Simulation summary

We ran LDA+U on CdMnTi2O6 (space group R3) (remark: doubtful) and found that its orientationally averaged effective hole mass (harmonic average) is 4.535 mₑ.

We ran LDA on tetragonal SrCaZr2O6 (space group #123) (remark: doubtful) and found that its orientationally averaged effective hole mass (harmonic average) is 1.216 mₑ.

When tetragonal ZrWO5 (space group #107) is calculated with r2SCAN (remark: doubtful), the orientationally averaged effective hole mass (harmonic average) is 1.609 mₑ.

In experiments on SiC (6H, P63mc), the hole mass is 1 m_e. When 2H-silicon carbide (space group #186) is calculated with PBE, the orientationally averaged effective hole mass (harmonic average) is 0.724 mₑ.